Calculated properties

[r2SCAN] Mn1 Rh2 V1 [P4/mmm]: plasma frequency = 5.23 eV, rms Fermi velocity = 3.64 ×10⁵ m/s, resistivity times mean free path = 7.33 ×10⁻¹⁶ Ω m², lowest plasma frequency = 4.87 eV, highest plasma frequency = 5.89 eV, resistivity times mean free path along best axis = 6.03 ×10⁻¹⁶ Ω m²
[r²SCAN+rVV10] C₃H₁₀ClN₃S [P1̄]: shear modulus = 8.2 GPa, Young's modulus = 21.5 GPa, Poisson ratio = 0.31, density = 1.49 g/cm³, hydrostatic bulk modulus = 17.8 GPa, universal anisotropy index = 1.7
[r2SCAN] Cu1 Ge1 Sc1 [Pnma]: field gradient Vzz (Sc) = -1.06 ×10²¹ V/m², field gradient's asymmetry (Sc) = 0.74, quadrupole coupling size (Sc) = 5.66 MHz, highest NQR line (Sc) = 1.14 MHz, field gradient Vzz (Cu) = -1.18 ×10²¹ V/m², field gradient's asymmetry (Cu) = 0.48
[r2SCAN] Ag1 Al1 Cs1 F6 [Pnma]: mean Bader basin volume (Cs) = 35.1 Å³, mean Bader basin volume (Ag) = 14.6 Å³, mean Bader basin volume (Al) = 3.0 Å³, mean Bader basin volume (F) = 14.1 Å³
[r²SCAN+rVV10] Br8 Cs3 Na3 Pb1 [R3̄m]: volume = 36.5 Å³ per atom
[r2SCAN] Ag1 Al2 Zn1 [P4mm]: field gradient Vzz (Ag) = 0.45 ×10²¹ V/m², field gradient's asymmetry (Ag) = 0.00, field gradient Vzz (Zn) = -1.34 ×10²¹ V/m², field gradient's asymmetry (Zn) = 0.00, quadrupole coupling size (Zn) = 3.94 MHz, highest NQR line (Zn) = 1.18 MHz
[r2SCAN] Au4 Ba1 Sn12 [Im3̄]: formation energy = -0.23 eV per atom
[r2SCAN] Al3 Mg2 Pd1 [P6₃/mmc]: nearest neighbours (Pd–Al) = 2.61 Å, nearest neighbours (Mg–Al) = 3.04 Å
[r2SCAN] NASICON-type RbSn₂(PO₄)₃: electron density of states mass = 0.52 m_e, effective density of conduction states at 300 K = 9.5e+18 per cm³, distance to the next conduction band = 0.74 eV, hole mass = 19 m_e, hole density of states mass = 23 m_e, effective density of valence states at 300 K = 2.7e+21 per cm³
[r2SCAN] Si1 Te2 Zr4 [I4/mcm]: electrons per atom (filled shells, Te 5p) = 4.4, band centre from the Fermi level (filled shells, Te 5p) = -4.25 eV
[r²SCAN+U] Fe2PaF11 [Ibam]: mean Bader charge (Fe) = 2.19 e, mean Bader charge (Pa) = 3.36 e, mean Bader charge (F) = -0.70 e
[HSE06] Bi2 F1 O4 Y1 [P4/mmm]: calculated least direct gap = 2.54 eV, calculated band gap with spin-orbit coupling = 2.17 eV, calculated least direct gap with spin-orbit coupling = 2.38 eV